Calculated properties

HSE06 on r2SCAN geometries gives a Ga atom (bonded to 5 O; 2.54 Å from the defect) at interstitial H (charge +1; as a hydroxyl; nearest metals Zn at 2.5 Å, Ga at 2.5 Å, In at 2.6 Å, Zn at 2.6 Å and In at 2.9 Å) in amorphous InGaZnO4 (remark: such values missed their lab check; a learned potential made the glass; includes a lasting rearrangement of the glass) a ⁷¹Ga quadrupolar coupling constant C_Q of -17.9 MHz.